{"compound": "cobalt nickel arsenide (CoNiAs)", "space_group": "F-43m", "system": "(110) surface, 7.6 Å thin film", "method": "HSE06", "DOS near EF (about ±0.2 eV) [states/eV per atom]": 0.502}
{"compound": "La2CuGa4Al3", "space_group": "P-4m2", "method": "HSE06", "remark": "doubtful: the average over energy may be far from the value at the Fermi level itself, and can even change the other way", "DOS near EF (about ±0.4 eV) [states/eV per atom]": 0.235}